Simulation summary

Task: estimate the HSE06 on r²SCAN geometries result for an O atom (bonded to 1 Ga and 2 Zn; 3.30 Å from the defect) at an O vacancy (charge +2; the missing O was bonded to 1 In and 2 Ga; nearest metals In at 2.1 Å, Ga at 2.6 Å, Ga at 2.7 Å, Ga at 2.8 Å and Zn at 3.0 Å) in InGaZnO$_4$ with an amorphous structure (remark: such values missed their lab check; a learned potential made the glass; includes a lasting rearrangement of the glass).
Answer: quadrupole coupling C_Q of ¹⁷O 4.99 MHz

Q: What does rev-vdW-DF2 give for VOF$_3$(s) → VOF$_3$(g) (layer structure, SG P21/c, 4 f.u./primitive cell) (remark: this method missed its lab check on differences between like compounds; probably too high, as the crystal has no thermal expansion or disorder; the volume may be wrong, to judge by measurements)?
A: The sublimation entropy at 298 K and 1 bar is 188 J/(mol K).

Q: What does transition-state theory on r²SCAN+rVV10 give for MoCl5 adsorbed on a full inhibitor layer of aniline (bound by aniline → C6H6N* + ½ H2; 2.0 per nm²) on pristine W(110) (at a gas pressure of 10 Pa, in a 1.48 nm² simulation cell) (remark: not checked against measurements; with estimated vibrations)?
A: The log10 of the equilibrium fractional coverage by the intact molecule, ignoring reactions (400 °C) is 0.0.

Task: estimate the r²SCAN+rVV10 on rescaled rev-vdW-DF2 geometries result for one Ti atom filling a single Ni vacancy 0.2 Å beneath the Al/Ni-terminated (110) facet of NiAl (remark: the same calculation in rev-vdW-DF2 missed its lab check on pure metals).
Answer: substitution energy (Ti taken from solid Ti, Ni returned to ferromagnetic solid Ni) 1.05 eV and segregation energy (from the like site 4.2 Å deep, negative if this site is favored) -0.72 eV

Q: What does LAK on r²SCAN geometries give for an In atom (bonded to 6 O; to 5 O without the defect; 2.97 Å from the defect) at interstitial H (charge -1; as a hydroxyl; nearest metals Ga at 2.4 Å, In at 2.8 Å, In at 3.0 Å, In at 3.1 Å and In at 3.1 Å) in a-In–Ga–Zn–O with cation ratio In:Ga:Zn = 10:1:1 (remark: such values missed their lab check, which had only other elements; a learned potential made the glass; metals trap two of the electrons, and in HSE06 such forms are almost never as stable as charge +1; includes a lasting rearrangement of the glass)?
A: The quadrupole coupling C_Q of ¹¹⁵In is 169 MHz.

Q: What does binary-encounter-Bethe (BEB) theory on Hartree-Fock orbitals with an ωB97M-V threshold give for gaseous ZnCl(NSi2H6) (name: chloro(disilylamido)zinc) (remark: not checked against measurements)?
A: The total electron-impact ionization cross section at 70 eV is 15.1 Å², the total electron-impact ionization cross section at 100 eV is 14.6 Å², the total electron-impact ionization cross section at 200 eV is 11.6 Å², the total electron-impact ionization cross section at 500 eV is 6.93 Å² and the total electron-impact ionization cross section at 1000 eV is 4.28 Å².

Task: estimate the r²SCAN+rVV10 result for a pseudomorphic V film on fcc Co(111) (3-layer film).
Answer: work function 5.64 eV, shortest distance from the first layer to substrate Co 2.59 Å, Bader charge per atom of the first layer 0.24 e, magnitude of the top layer's Hirshfeld spin moment per atom 0.03 μB and top layer's d-band centre relative to the Fermi level 0.73 eV

Task: estimate the r²SCAN+rVV10 result for polar orthorhombic HfO$_2$ (space group 29) with cation-site Mg at 3.12% and compensating O vacancies on 1.56% of the O sublattice (on a (111) polar-phase template at -1% epitaxial strain, in its own energetically favored orientation, one Hf$_{31}$MgO$_{63}$ quasirandom configuration) (remark: not checked against measurements).
Answer: shortest edge of the pseudocubic cell 5.003 Å, middle edge of the pseudocubic cell 5.036 Å and longest edge of the pseudocubic cell 5.201 Å

Q: What does PBEsol on r²SCAN+rVV10 geometries give for an anatase TiO$_2$ supercell of 8 formula units with 1 Bi substituting for Ti and 1 F for O (most stable configuration found, fully relaxed cell, Cm symmetry, parent anatase axes a ≤ b) (remark: this method missed its lab check; functionals give different space groups)?
A: The optical permittivity along a is 6.05, the optical permittivity along b is 6.69 and the optical permittivity along c is 6.24.

Task: estimate the ωB97M-V//ωB97X-D3(BJ) result for the gas-phase dissociation LuOF → LuO + F (remark: not checked against measurements).
Answer: bond dissociation energy at 0 K 5.79 eV

Q: What does HSE06-D3(BJ)//r²SCAN+rVV10 give for the reaction N-H* + MoOF4 → N-MoOF3* + HF at a full inhibitor layer of acetylacetone (enol) (bound by Hacac + NH2* → C5H7O2* + NH3; 3.4 per nm²) on amorphous Si3N4 with 4.3 NH2 and 4.3 NH per nm² (1.16 nm² cell) (remark: not checked against measurements; from a constrained structure, not a true saddle; its edge-sharing tetrahedra may be unusually reactive; one patch of a glass that a learned potential made; the slab has a lower form)?
A: The transition-state energy (relative to the separated reactants) is 0.69 eV, the activation barrier (from the adsorbed state) is 1.92 eV and the shift of the transition-state energy by the inhibitor (inhibited less uninhibited surface, each at its best site) is 1.55 eV.

Task: estimate the TASK on r²SCAN+rVV10 geometries result for 2H-MoS2 (P63/mmc) with V on 12.5% of the Mo sites (2.3×10²¹ cm⁻³) (bulk layered crystal, periodic array of neutral dopants, at the undoped r2SCAN+rVV10 lattice, no spin-orbit coupling) (remark: not checked against measurements).
Answer: Fermi level below the valence band edge (undoped host with as many holes in jellium) 0.735 eV